Simulation summary

We ran r²SCAN on Ta2Ru3 (space group I4/mmm) (remark: the magnetic order is undecided) and found that its magnetic moment is 0.1 μB per atom.
We ran r²SCAN+rVV10 on orthorhombic CuPtPS2 (space group Cmc2_1, orthorhombic) and found that its formation energy is -0.6 eV per atom.
When herzenbergite (stannous sulfide) is calculated with HSE, the computed direct band gap is 1.36 eV and the bandgap calculated with spin–orbit coupling (SOC) is 1.14 eV. Experimentally, it has a smallest direct gap of 1.3 eV (orthorhombic) and a band gap of 1.08 eV (orthorhombic).
We ran r²SCAN+rVV10 on tetragonal ordered Hg0.75Zn0.25Te (space group I-42m, tetragonal) and found that its K_0 is 45 GPa.
We ran r²SCAN on the (211) surface of Zr2AuBe2 (space group P4/mbm) and found that its work function φ is 3.9 eV.
We ran r²SCAN+U on triclinic MgFeV(P2O7)2 (space group P1, triclinic) and found that its average volume per atom is 12 Å³/atom.
When Ag2AlBSe4 (space group I-4) is calculated with r²SCAN+rVV10, the average volume per atom is 22 Å³/atom.
When Sr2RhO4 (space group I41/acd) is calculated with r²SCAN, the modulus of rigidity is 59 GPa and the elastic modulus (E) is 153 GPa.